DFT results

## Ag6 Au1 Sb1 (No. 2)
r²SCAN results
N(E$_{F}$) including spin-orbit coupling: 0.22 per eV per atom

## Cu1 Li3 S6 Zr2 (No. 12)
r²SCAN results
⟨q$_{Bader}$⟩(Li): 0.91 e
⟨q$_{Bader}$⟩(Cu): 0.64 e
⟨q$_{Bader}$⟩(Zr): 2.20 e
⟨q$_{Bader}$⟩(S): -1.29 e

## Au3 Rh1 Sn6 (No. 14), 119Sn Mössbauer spectrum
r²SCAN results
average Mössbauer isomer shift (IS) referenced to CaSnO$_{3}$ or SnO$_{2}$: 2.33 mm/s

## Ge1 Mn1 O6 Pt1 (No. 163)
r2SCAN+U results
formation energy: -1.38 eV/atom

## Rb2Zn3PtF12 (R-3m)
r²SCAN results
nearest-neighbour bond length d(Pt–F): 1.94 angstrom
nearest-neighbour bond length d(Zn–F): 1.96 angstrom
nearest-neighbour bond length d(Rb–F): 2.92 angstrom

## Ag2 Ca1 Ga2 Mg1 (No. 164)
r²SCAN results
bare Drude plasma energy: 5.82 eV
smallest principal Drude plasma energy ħω_p: 3.77 eV
lowest-energy plasmon: 11.37 eV
plasmonic figure of merit −ε′/ε″ at 633 nm: 0.70
solar absorptivity of the opaque material: 33 %
light transmittance τ$_{v}$ of a 10 nm layer: 34 %

## GaGeBr3 (Cmcm)
r2SCAN+rVV10 shifted to the HSE06 gap results
n (E ∥ a, λ = 589 nm): 2.88
refractive index for 589 nm light polarised parallel to the b-axis: 2.75
index of refraction for c-polarized light (589 nm): 2.84

## Ba2 Bi1 Pd3 Sn4 (No. 115)
r²SCAN results
average Bader volume of Ba: 27.2 Å^3
average Bader volume of Pd: 25.0 Å^3
average Bader volume of Sn: 26.1 Å^3
average Bader volume of Bi: 30.7 Å^3

## N3 Ti4 Zn1 (No. 194)
r²SCAN results
reflectance at a wavelength of 450 nm: 57 %
reflectance at a wavelength of 550 nm: 61 %
reflectance at a wavelength of 633 nm: 60 %
reflectance at a wavelength of 650 nm: 60 %

## As1 Se2 (No. 4)
HSE results
theoretical energy gap: 1.38 eV

## Cu2 Ga1 Zn8 (No. 12)
r²SCAN results
imaginary dielectric function ε$_{2}$ (interband only) at 3 eV: 11
imaginary dielectric function ε$_{2}$ (interband only) at 5 eV: 3.1

## Cl5 In2 Mn1 Na1 (No. 36)
r2SCAN+U+rVV10 results
magnetic transition temperature from mean-field theory (MFT): 62 K
Θ$_{CW}$: -61 K
magnon band width: 6.4 meV
maximum spin-wave velocity: 3.9 km s⁻¹

## Cr2 Ge1 K2 S6 (No. 12)
r²SCAN results
effective mass of electrons along the crystallographic a axis: 1.0 m₀
effective electron mass in the b direction: 1.9 m₀
effective electron mass along c*: 11 m₀

## O1 Pb3 S1 Se1 (No. 11)
r2SCAN+rVV10 results
average Bader volume of Pb: 25.1 Å^3
average Bader volume of O: 13.8 Å^3
average Bader volume of Se: 33.1 Å^3
average Bader volume of S: 26.6 Å^3

## Fe1 Ga2 Zr8 (No. 12)
r²SCAN results
atomic volume: 20.7 Å³ per atom

## Ca1 F8 Na2 W1 (No. 47)
r2SCAN+U results
atomic volume: 12.5 Å³ per atom

## V2P2O7 (C2/m)
r2SCAN+U results
electron effective mass: 0.62 m₀

## Ca2 P2 S6 (No. 148)
r2SCAN + spin-orbit coupling results
hole-band spin splitting: 0.00 meV
coefficient α of the SOC-induced valence-band spin splitting: 0.00 eV Å
SOC-induced conduction-band spin splitting: 0.00 meV
spin-splitting parameter α of the conduction band: 0.00 eV Å

## B4 Dy1 Os1 (No. 55)
r²SCAN results
occupation n_5d per Dy atom: 2.1
centroid of the occupied Dy 5d PDOS (E$_{F}$ = 0): -4.58 eV
occupation n_5d per Os atom: 6.7
centroid of the occupied Os 5d PDOS (E$_{F}$ = 0): -3.74 eV
occupation n_2p per B atom: 2.5
centroid of the occupied B 2p PDOS (E$_{F}$ = 0): -5.19 eV

## Hf1 Ir1 Ni1 (No. 194)
r²SCAN results
imaginary dielectric function ε$_{2}$ (interband only) at 3 eV: 15
imaginary dielectric function ε$_{2}$ (interband only) at 5 eV: 13

## As1 Ca2 Pt4 Si3 (No. 115)
r²SCAN results
imaginary dielectric function ε$_{2}$ (interband only) at 0.5 eV: 65
imaginary dielectric function ε$_{2}$ (interband only) at 0.75 eV: 46
imaginary dielectric function ε$_{2}$ (interband only) at 1 eV: 37
imaginary dielectric function ε$_{2}$ (interband only) at 1.25 eV: 32
imaginary dielectric function ε$_{2}$ (interband only) at 1.5 eV: 23
imaginary dielectric function ε$_{2}$ (interband only) at 2 eV: 13

## Ag1 Ca1 Cu1 Ge2 (No. 119)
r²SCAN results
incompressibility: 80 GPa

## Ti4AgIn3 (I4/mmm)
r²SCAN results
remark: metallic, and in good metals electrons carry most of the heat
Pugh's ratio B/G: 1.74
longitudinal sound velocity v$_{L}$: 5.05 km s⁻¹
shear-wave speed c$_{s}$: 2.88 km s⁻¹
v$_{m}$: 3.20 km s⁻¹
characteristic Debye temperature Θ: 358 K
amorphous limit of the lattice thermal conductivity: 0.85 W/m·K

## Y4RhIn12 (Im-3m)
r²SCAN results
⟨q$_{Bader}$⟩(Y): 1.51 e
⟨q$_{Bader}$⟩(Rh): -0.95 e
⟨q$_{Bader}$⟩(In): -0.42 e